{"formula": "TaAl7", "sg": "Fm-3m", "xc": "r2SCAN", "average atomic basin volume of tantalum from Bader analysis [Å^3]": 21.9, "average atomic basin volume of aluminum from Bader analysis [Å^3]": 15.1}
{"formula": "K2Bi(CO3)(PO4)", "sg": "P21/m", "xc": "r2SCAN", "per-atom electron population of the occupied K(3p) states": 6.0, "centre of gravity of the occupied K 3p states with respect to the top of the valence band [eV]": -11.57, "per-atom electron population of the occupied Bi(6s) states": 1.8, "centre of gravity of the occupied Bi 6s states with respect to the top of the valence band [eV]": -8.38, "per-atom electron population of the occupied Bi(6p) states": 1.3, "centre of gravity of the occupied Bi 6p states with respect to the top of the valence band [eV]": -4.02}
{"formula": "RbLiCeBr6", "sg": "P-31c", "xc": "r2SCAN+rVV10", "per-atom electron population of the occupied Rb(4p) states": 6.0, "centre of gravity of the occupied Rb 4p states with respect to the top of the valence band [eV]": -8.72, "per-atom electron population of the occupied Ce(5d) states": 2.0, "per-atom electron population of the occupied Ce(4f) states": 1.0, "centre of gravity of the occupied Ce 4f states with respect to the top of the valence band [eV]": -0.50, "per-atom electron population of the occupied Br(4p) states": 5.4}
{"formula": "Mn4Nb2O9", "sg": "Cc", "xc": "r2SCAN+U", "per-atom electron population of the occupied Mn(3d) states": 5.2, "centre of gravity of the occupied Mn 3d states with respect to the top of the valence band [eV]": -2.43, "per-atom electron population of the occupied Nb(4d) states": 2.6, "centre of gravity of the occupied Nb 4d states with respect to the top of the valence band [eV]": -5.08, "per-atom electron population of the occupied O(2p) states": 5.0, "centre of gravity of the occupied O 2p states with respect to the top of the valence band [eV]": -3.81}
{"formula": "Ca2TiRh5B2", "sg": "P4/mbm", "xc": "r2SCAN", "CIELAB lightness L*": 75, "a* coordinate in CIELAB color space": -1, "b*": -1, "CIE 1976 a,b chroma": 2}
{"formula": "Cs2UO2Br4 (cesium uranyl bromide)", "sg": "P2_1/c", "xc": "r2SCAN+rVV10 shifted to the HSE06 gap", "long-wavelength refractive index": 1.78, "high-frequency dielectric constant ε_∞": 3.18, "RI at 589 nm": 1.83, "Δn (long-wavelength limit)": 0.041, "Δn at 589 nm": 0.062, "reciprocal dispersive power": 19}
{"formula": "Ac3FeO6", "sg": "Cmc2_1", "xc": "r2SCAN+U", "conduction-band effective mass [m0]": 2.80}
{"formula": "Mg2AgGa", "sg": "P4/mmm", "xc": "r2SCAN", "real permittivity ε′ at 633 nm": -26, "imaginary part of the relative permittivity at 633 nm": 9.9}